[DFT-r2SCAN] monoclinic CdCl2HgP (C2/m): calculated least direct gap = 2.80 eV
[DFT-PBE] tetragonal Co2MnSb2Ta (I-42d): density = 9.53 g/cm³, energy above competing phases = 0 meV/atom, cohesive energy = 4.79 eV/atom, states at Fermi level = 0.41 per eV per atom
[r2SCAN+rVV10] monoclinic ordered PdI0.5Br0.5Cl (Pc): density = 5.38 g/cm³, energy above competing phases = 25 meV/atom
[DFT-PBE] CsPb2I2Cl3 (C2/c): density = 5.09 g/cm³, energy above competing phases = 33 meV/atom, cohesive energy = 2.90 eV/atom
[r2SCAN+U+rVV10] orthorhombic Cl4MoTl (Cmcm): calculated least direct gap = 1.97 eV
[DFT-HSE06] AgGaP2Se6 (P-31c): calculated least direct gap = 1.51 eV [experiment: AgGaP2Se6 (α, orthorhombic, Pbca): band gap = 2.6 eV]
[G0W0 with the Bethe-Salpeter equation (from r2SCAN)] cubic sodium tetrathiotantalate (P-43m) (remark: estimated for the indirect exciton, with the direct one at 3.40 eV): calculated optical gap by G0W0 and the Bethe-Salpeter equation = 3.29 eV
[DFT-r2SCAN] hexagonal BeCsNbO4 (P6_3): density = 4.01 g/cm³, energy above competing phases = 61 meV/atom, cohesive energy = 5.92 eV/atom